Calculated properties

According to r²SCAN+SOC, holes in Cs2LiAl3F12 in R-3m (remark: The holes are so heavy that they may hop rather than move in bands, which the calculation assumes) has a thermopower at 300 K for a doping level of 1e+18 cm⁻³ of 833 uV/K, a thermopower at 300 K for a doping level of 1e+19 cm⁻³ of 635 uV/K, a thermopower at 300 K for a doping level of 1e+20 cm⁻³ of 436 uV/K and a thermopower at 300 K for a doping level of 1e+21 cm⁻³ of 238 uV/K.
At the HSE06+SOC level, n-type carriers in Ruddlesden–Popper O10Sr4Ti3 shows a thermopower at 300 K for a doping level of 1e+18 cm⁻³ of -522 uV/K, a thermopower at 300 K for a doping level of 1e+19 cm⁻³ of -325 uV/K, a thermopower at 300 K for a doping level of 1e+20 cm⁻³ of -135 uV/K and a thermopower at 300 K for a doping level of 1e+21 cm⁻³ of -26 uV/K.